Simulation summary

Q: What does HSE06 on r²SCAN geometries give for an In atom (with a share of the trapped electrons; neighbours O at 2.09, 2.12, 2.18 and 2.25 Å; nearest metal In at 2.94 Å; 1.93 Å from the defect) at an O vacancy with one H 2.8 Å away (charge -1; as H on metal; the missing O was bonded to 3 In; the metals nearest to the vacant site are In at 1.5 Å, In at 1.9 Å, In at 2.3 Å, In at 2.8 Å and In at 3.4 Å) in indium zinc oxide (amorphous, 5 In per 1 Zn) (remark: such values missed their lab check, which had only other elements; a learned potential made the glass; metals trap two of the electrons, and in HSE06 such forms are almost never as stable as charge +1; the sign means little, as η is near 1)?
A: The ¹¹⁵In quadrupolar coupling constant C_Q is -187 MHz and the EFG tensor asymmetry is 0.95.

Q: What does LAK on r²SCAN geometries give for an In atom (bonded to 6 O at 2.05 to 2.32 Å) in indium gallium oxide (amorphous, 2 In per 1 Ga) (pristine structure from quench run 4) (remark: such values missed their lab check, which had only other elements; a learned potential made the glass)?
A: The ¹¹⁵In quadrupolar coupling constant C_Q is -195 MHz.